Calculated properties

r2SCAN with semicore states run on amorphous InGaZnO4 quenched at 3 K/ps, O atom (bonded to 1 In, 1 Ga and 1 Zn at 1.83 to 2.06 Å), defect-free, melt-quenched sample 5 (remark: such values missed their lab check; a learned potential made the glass) finished: ¹⁷O quadrupolar coupling constant C_Q = 5.02 MHz